At the PBEsol level, the (100) facet of tetragonal yttrium scandium germanide Y₂ScGe₂ (P4/mbm) (3.6 Å thin film) shows an electronic density of states near the Fermi level (within about 0.2 eV) of 1.617 states/eV per atom. At the HSE06 level, the (100) surface of Nb2Te3 (C2/m) (6.2 Å film) shows an electronic density of states near the Fermi level (within about 0.2 eV) of 0.311 states/eV per atom. According to r2SCAN, monoclinic Sc₄ZrRh intermetallic (C2/m) has an electronic density of states near the Fermi level (within about 0.2 eV) of 0.922 states/eV per atom. At the r2SCAN level, the (100) facet of orthorhombic Zr₂Zn₃ intermetallic (Fdd2) (4.6 Å thin film) shows an electronic density of states near the Fermi level (within about 0.2 eV) of 0.854 states/eV per atom.